{"compound": "Cs2Ca2SbBi", "space_group": "P4mm", "method": "HISS+SOC", "bulk modulus [GPa]": 17}